Simulation summary

| compound | symmetry | case | functional | electronic DOS in a window of about ±0.2 eV centered on the Fermi energy [states/eV per atom] |
|---|---|---|---|---|
| CGe2Si3 | Imm2 | -2% [010] uniaxial strain | PW91 | 0.080 |